Calculated properties

CuRhSiS4 (space group Imma), at 300 K
functional: r²SCAN
frequency below which heat is carried in 100 nm grains (50%): 84 cm-1
frequency below which heat is carried in 100 nm grains (90%): 216 cm-1